We ran r2SCAN on the Sc-Zr-Ru-Pt compound ScZrRuPt (No. 216) (+1% biaxial strain in the (001) plane) and found that its calculated band gap is 0.00 eV.

When TaIr2B4 (tantalum iridium boride) (No. 71) (on the lattice of TaCo2B4) is calculated with HSE06, the calculated band gap is 0.00 eV.